At the DFT-PBEsol level, the point defect Vac$_{Ga}$[0] in Sr$_{5}$Ga$_{2}$Sn in Fmmm (32-atom host supercell) shows an electronic density of states near the Fermi level (within about 0.4 eV) of 0.827 states/eV per atom.
According to r2SCAN+D3(BJ), a neutral Pt vacancy (site 2 of 4) in Pt2Se3Te in P3m1 (36-atom cell) has an electronic density of states near the Fermi level (within about 0.4 eV) of 0.306 states/eV per atom.
At the optB86b-vdW level, the point defect Vac$_{Pd}$[0] in HfRhPdSn in F$\bar{4}$3m (32-atom host supercell) shows an electronic density of states near the Fermi level (within about 0.4 eV) of 0.612 states/eV per atom.
According to r2SCAN+D3(BJ)-ATM, the point defect Vac$_{Se}$[0] (5-fold site) in Ca$_{6}$YSe$_{8}$ in Fm$\bar{3}$m (30-atom host supercell) has an electronic density of states near the Fermi level (within about 0.4 eV) of 0.000 states/eV per atom.
At the DFT-r2SCAN level, the point defect Zn$_{Ag}$ (next to 1 Ag and 11 Pt) in Pt$_{13}$Ag$_{3}$ in Amm2 (1 out of 6) shows an electronic density of states near the Fermi level (within about 0.4 eV) of 1.090 states/eV per atom.
At the HISS level, the point defect O$_{S}$ in CoAsS in Pmn2$_{1}$ (1 out of 8) shows an electronic density of states near the Fermi level (within about 0.4 eV) of 0.001 states/eV per atom.
According to DFT (LDA), Sn substituting for Ni in Ni3N in P6322 (1 in 18) has an electronic density of states near the Fermi level (within about 0.4 eV) of 0.602 states/eV per atom.
According to DFT-HSE06, the point defect Vac$_{Cu}$[0] (next to 1 Au, 1 Cu and 6 Sn) in CoAu$_{2}$Cu$_{3}$Sn$_{6}$ in P3m1 (36-atom host supercell) has an electronic density of states near the Fermi level (within about 0.4 eV) of 0.349 states/eV per atom.